## MgBe4SSe4 (R3m), +3% biaxial strain in the (10-10) plane
EV93 results
hole mass (harmonic mean over directions): 0.644 m_e